Simulation summary

Compound, Space group, Case, Theory, Remark, net spin moment [μB/atom]
FrMnBr₃, P6₃/mmc, -, MGGAC, not the ground state, 1.0
LaMn₂Ge₂N, Cmmm, (001) plane strained biaxially by +1%, HSE03, -, 0.0
scheelite GdVO₄, -, -, PBEsol+SOC, -, 1.2
FePbF6, R-3, -, PBEsol, -, 0.5
TiCuCoAl, F-43m, lattice parameters set to TiIrCoAl values, WC, -, 0.0
YbCo2, Fd-3m, "+3% biaxial strain in the (001) plane, other dimensions held", LDA, 4f moments left out, 0.5
VCu₃, Pm-3m, -, r²SCAN+SOC, -, 0.8
L12 Fe₃Ga, Pm-3m, (001) plane strained biaxially by +2%, PBEsol, -, 1.7